First-principles data

[DFT-r2SCAN] Zr12Ni13Si11 (zirconium nickel silicide) (Pm, #6), (111) surface plane, no spin: surface energy = 2.22 J/m2
[r2SCAN+rVV10] CaBe4SnO7 (P63mc): shear modulus = 114 GPa, Young's modulus = 288 GPa
[derived from HSE06, and from the study of self-trapping (r2SCAN, with the carrier's self-interaction removed), with any spin-orbit correction] K2VSeO5F (P2_1/c, #14): computed band gap, with any spin-orbit shift, less the depth of the self-trapped hole's level = 2.10 eV
[DFT-r2SCAN] Sr2Sb2O7 (Imma): density = 5.87 g/cm³, energy above competing phases = -52 meV/atom, cohesive energy = 4.93 eV/atom
[DFT-HSE06] Cs(H2S)(SeH) (P2_1/m, #11): formation energy = -0.49 eV/atom
[DFT-HSE06] LaBO3 (R-3c): computed least direct gap = 6.31 eV
[r2SCAN+rVV10] SbPS3 (P2_1/c, #14): density = 3.37 g/cm³, energy above competing phases = 59 meV/atom, cohesive energy = 3.35 eV/atom
[DFT-r2SCAN] intermetallic Hf12Re5Os4Ag5 (P4/m, #83): bulk modulus = 178 GPa
[r2SCAN+rVV10] La2GaN3 (lanthanum gallium nitride) (C2/c, #15): net magnetic moment = 0.00 μB/atom
[DFT-r2SCAN] CsNiCuP2 (cesium nickel copper phosphide) (I-4m2, #119): volume = 21.6 Å³/atom
[r2SCAN+rVV10] Be2SiS4 (I-4, #82): shear modulus = 53 GPa, Young's modulus = 128 GPa
[DFT-r2SCAN] CeOs2 (Fd-3m), (331) surface: surface energy = 2.11 J/m2
[DFT-r2SCAN] Ba2AuAs (Fm-3m), (331) surface: surface energy = 0.54 J/m2
[G0W0@r2SCAN (with r2SCAN's spin-orbit coupling added)] MgZnS2 (magnesium zinc sulfide) (I-42d, #122): computed least direct gap by G0W0 with spin-orbit coupling = 4.56 eV, computed excess of the least direct gap over the band gap by G0W0 with spin-orbit coupling = 0.00 eV
[DFT-HSE06] In2GeI8 (C2/m, #12): computed band gap = 2.28 eV
[DFT-HSE06] VO2 (vanadium oxide) (Pbca, #61): computed band gap = 2.15 eV; vs experiment: VO2 (monoclinic M): band gap = 0.7 eV (approximate, insulating low-temperature phase)
[DFT-r2SCAN] MoB2O6 (P222_1, #17): density = 3.13 g/cm³, energy above competing phases = 40 meV/atom, cohesive energy = 6.19 eV/atom
[DFT-r2SCAN] 1T-VS2 (remark: the magnetic order is undecided): largest atomic moment = 1.06 μB, magnetisation = 0.21 T, size of the spin polarisation at Fermi level = 85 %, lead of parallel spins over the best other order = 1.7 meV per magnetic atom
[HSE06+D3] MgSnAs2 (magnesium tin arsenide) (P-4m2, #115): computed band gap = 0.83 eV
[DFT-r2SCAN] Ba2SrAl2As2P2 (C2/c, #15): formation energy = -1.21 eV/atom
[DFT-r2SCAN] ZnSc3GaAl2O10 (P2_1/c, #14): bulk modulus = 185 GPa
[DFT-HSE06] GaAl3Sb4 (gallium aluminum antimonide) (Pmn2_1, #31): computed least direct gap = 1.39 eV, computed band gap with spin-orbit coupling = 1.10 eV
[RPBE] rock-salt YSe, (100) surface plane: adsorption energy of whole N2 in RPBE = -0.19 eV
[r2SCAN+D4] Ho2Te3 (holmium telluride) (C2/m, #12): volume = 34.3 Å³/atom
[DFT-r2SCAN] intermetallic Ni2VSn (Cmcm, #63): energy above competing phases = 164 meV/atom, states at Fermi level = 0.51 per eV per atom
[DFT-r2SCAN] Rb2Ba2HfNb2O10 (Cmcm, #63), (001) surface plane: ionization energy = 3.80 eV
[DFT-r2SCAN] β-OsP4 (P-1): bulk modulus = 173 GPa
[the study of doping limits (r2SCAN+rVV10, against HSE06's band edges)] GaSe (C2/m): p-type doping limit above the valence-band top = -0.40 eV
[DFT-HSE06] ZnIn2Te4 (I-4): net magnetic moment = 0.00 μB/atom
[DFT-r2SCAN] intermetallic Sc3HfCu8 (P4/mmm, #123): volume = 14.8 Å³/atom
[DFT-r2SCAN] hexagonal ZrRuAs: density = 9.01 g/cm³, cohesive energy = 5.90 eV/atom, states at Fermi level = 0.791 per eV per atom
[DFT-r2SCAN] LuAuO2 (lutetium gold oxide) (R-3m, #166): shear modulus = 32 GPa, Young's modulus = 89 GPa